With PBEsol, we obtain for Ru₂Al₃ (No. 139) (-2% [100] uniaxial strain) (remark: without LO-TO splitting) a highest optical phonon frequency at Γ of 402 cm⁻¹.